Calculated properties

compound & symmetry & system & functional & remark & energy of formation [eV] \\
\hline
FeCo4Al3 & P4/mmm & neutral Fe-on-Al antisite (site 1 of 2), 32-atom cell, from the pure elements & MACE-MPA-0 (machine-learned potential) & - & 1.30 \\
TaMo₃Si₂Ge₆ & No. 6 & neutral V_Mo (next to 7 Ge and 2 Si), 24-atom cell, μi = μi(pure element) & GGA-PBEsol & - & 2.97 \\
TlZnCl₃ & No. 12 & neutral V_Tl, 30-atom cell, μi = μi(pure element) & MACE-MPA-0 (machine-learned potential) & - & 1.75 \\
Sr4Te3 & R-3m & neutral Te interstitial, 28-atom cell, Sr-rich & r²SCAN & doubtful & -0.13 \\